Simulation summary

With r²SCAN+rVV10, we obtain for Co(CO)$_{3}$(NO) on an a-SiO$_{2}$ surface with an OH density of 4.1 nm⁻² (0.69 intact molecules per nm²) (remark: one small patch, and a learned potential made the glass; the surface is metastable, as it has a lower form) a shortest hydrogen bond (O-H···O, from the surface's H to the acceptor) of 1.92 Å, a largest change in Co-C bond length on adsorption of -0.029 Å and a largest change in C-O bond length on adsorption of 0.010 Å.